{"compound": "Cu diffusion along the (21-31) twin boundary in hcp Ru", "method": "PBEsol", "remark": "the same calculation in r2SCAN missed its lab check", "migration barrier of the pair of substitutional Cu and a vacancy on Ru sites (along [-12-1-3]) [eV]": 1.79, "migration barrier of the pair of substitutional Cu and a vacancy on Ru sites (in the plane, perpendicular to [-12-1-3]) [eV]": 1.79, "migration barrier of the Cu interstitial or interstitialcy (along [-12-1-3]) [eV]": 1.43, "migration barrier of the Cu interstitial or interstitialcy (in the plane, perpendicular to [-12-1-3]) [eV]": 1.98}